DFT results

Crystal, System, Theory, Remark, Result
OH-terminated amorphous InGaZnO₄ (6.9 OH nm⁻²), "surface Zn atom (bonded to 3 O, and to Cl of the adsorbate; 0.8 Å below the adsorbate-free surface's top heavy atom) beside intact adsorbed Si2Cl6, coverage 0.86 per nm²", r2SCAN on r2SCAN+rVV10 geometries, "one small patch, and a learned potential made the glass; the surface is metastable, as it has a lower form; at best metastable, as a reacted form is lower; a bond of the surface opens", "Bader charge of Zn (ground state) 1.30 e; Bader charge of Zn (with the core hole, counting its charge) 1.88 e"
amorphous SiO2 with 4.1 OH per nm², "band of the rock of CH3 bonded to N (mixed with the rock of CH3 bonded to C; the lower in wavenumber of 2 such; 4 modes per cell) at the reacting site after the step O-H* + O-Hf(NEtMe)3* → (O)2Hf(NEtMe)2* + HNEtMe (earlier: Hf(NEtMe)4 binds at O-H and loses NEtMe as HNEtMe), 1.5 nm² cell", DFT (PBEsol), "not checked against measurements; one small patch, and a learned potential made the glass; the product may have lower forms", "infrared intensity (per cell, field normal to the surface) 2.2 km/mol"